## methylated a-SiO2 slab modeling SiOCH, bearing 2.8 Si-CH3 groups and 1.4 OH groups per nm², tetrakis(dimethylamido)zirconium adsorbed, cell footprint 1.45 nm²
ωB97M-V//r2SCAN+rVV10 results
remark: not checked against measurements; one patch of a glass that a learned potential made; the slab may have a lower form
molecular adsorption energy (negative if bound): -1.40 eV

## clean (110) surface of tungsten, tetrakis(dimethylamido)hafnium adsorbed on a full inhibitor layer of (diethylamino)trimethylsilane (bound by SiMe3(NEt2) → SiC7H18N* + ½ H2; 2.0 per nm²), cell footprint 1.48 nm²
r2SCAN+rVV10 results
remark: not checked against measurements
molecular adsorption energy (negative if bound): -0.84 eV

## amorphous Al2O3 surface with an OH density of 7.2 nm⁻², aniline adsorbed, cell footprint 1.11 nm²
r2SCAN+rVV10 results
remark: not checked against measurements; one patch of a glass that a learned potential made; the slab has a lower form
molecular adsorption energy (negative if bound): -1.44 eV

## amorphous HfO2 surface with an OH density of 6.7 nm⁻², HfCl4 adsorbed on a full inhibitor layer of bis(dimethylamino)dimethylsilane (bound by SiMe2(NMe2)2 + H* → SiC4H12N* + C2H7N; 1.7 per nm²), less one molecule per cell,, cell footprint 1.19 nm²
ωB97M-V//r2SCAN+rVV10 results
remark: not checked against measurements; one patch of a glass that a learned potential made
molecular adsorption energy (negative if bound): -2.23 eV

## clean (0001) surface of ruthenium, (ethylcyclopentadienyl)(pyrrolyl)ruthenium adsorbed on a full inhibitor layer of (dimethylamino)trimethylsilane (bound by SiMe3(NMe2) → SiC5H14N* + ½ H2; 1.9 per nm²), less one molecule per cell,, cell footprint 1.57 nm²
optB88-vdW//r2SCAN+rVV10 results
remark: not checked against measurements
molecular adsorption energy (negative if bound): -2.24 eV

## clean (111) surface of copper, butanethiol adsorbed, cell footprint 0.88 nm²
optB88-vdW//r2SCAN+rVV10 results
remark: not checked against measurements
molecular adsorption energy (negative if bound): -1.00 eV

## bare TiN(100), Hf(NO3)4 adsorbed, 1.16 nm² cell
rev-vdW-DF2//r2SCAN+rVV10 results
remark: not checked against measurements; a lower, reacted state exists; the adsorbed molecule has a nearly broken bond
molecular adsorption energy (negative if bound): -4.58 eV

## a-Si3N4 surface bearing 4.3 NH2 groups and 4.3 NH groups per nm², MoCl5 adsorbed on a full inhibitor layer of benzoic acid (bound by PhCOOH + NH2* → C7H5O2* + NH3; 4.3 per nm²), cell footprint 1.16 nm²
optB88-vdW//r2SCAN+rVV10 results
remark: not checked against measurements; one patch of a glass that a learned potential made; the slab has a lower form
molecular adsorption energy (negative if bound): -0.83 eV

## clean (110) surface of molybdenum, Mo(CO)6 adsorbed on a full inhibitor layer of benzotriazole (bound by benzotriazole → C6H5N3*; 2.0 per nm²), cell footprint 1.54 nm²
rev-vdW-DF2//r2SCAN+rVV10 results
remark: not checked against measurements
molecular adsorption energy (negative if bound): -0.50 eV